Calculated properties

compound & symmetry & system & method & calculated smallest direct gap [eV] & observed \\
\hline
ordered Hf0.25Zr0.75S2 & I-42m, #121 & at 1 GPa & HSE06@PBE & 2.163 & - \\
GaN & - & - & GW (G0W0 from PBE) & 2.919 & band gap = 3.39 eV (wurtzite, 298 K) \\
HfSnO4 & Cm & - & DFT (PBEsol) & 2.872 & - \\
ZrSiO4 & Cmmm, #65 & - & HSE06 hybrid DFT & 3.091 & - \\
SnSi11 & R3, #146 & +4.5% biaxial strain in the (0001) plane & LAK & 0.730 & - \\
ordered Ga0.125Al0.875N & Cmmm, #65 & - & HSE06@PBE & 5.139 & - \\
ZrHfPbBaO6 & Pmmm, #47 & - & PBE0 & 5.553 & - \\
TaAlBa2O6 & P4/mmm, #123 & +2% biaxial strain in the (001) plane & HSE06@PBE & 3.025 & - \\